Calculated properties

MgAl₂GeN₄ [Pmn2₁, No. 31], wavelength: 589
functional: HSE06 with independent particles, at 589 nm
n at 589 nm (HSE06, for ħω < direct Eg): 2.06
Δn at 589 nm (HSE06 bands, for hν < direct Eg): 0.032